orthorhombic ZrHfO₄(010) surface (Pmmn, No. 59), film 3.6 angstroms in thickness; PBEsol; ionization potential 6.13 eV
trigonal Al₂GaPAs₂(112̄0) surface (P3m1, No. 156), film 5.9 angstroms in thickness; PBE0@PBE; ionization potential 6.12 eV
tetragonal Pb₄TeSSe₂(100) surface (I4/mmm, No. 139), film 6.2 angstroms in thickness; r2SCAN+rVV10; ionization potential 4.33 eV
trigonal ZnCdTe₂(112̄0) surface (P3m1, No. 156), film 4.4 angstroms in thickness; PBE0@PBE; ionization potential 6.50 eV
PbSb2O6-type CaSb2O6 (P-31m), (11-20) surface, 10.5 Å film; HSE06@PBE; ionization potential 8.56 eV
rock-salt BaS(110) surface (Fm3̄m, No. 225), film 13.7 angstroms in thickness; PBE; ionization potential 3.85 eV; vs lab value: BaS (cubic, Fm-3m): ionisation energy 4.9 eV (298 K, photoelectric threshold)
trigonal ZnMgSe₂(112̄0) surface (P3m1, No. 156), film 6.1 angstroms in thickness; HSE06@PBE; ionization potential 6.62 eV
GaAlN2 (P3m1), (11-20) surface, 7.9 Å film; PBEsol; ionization potential 5.74 eV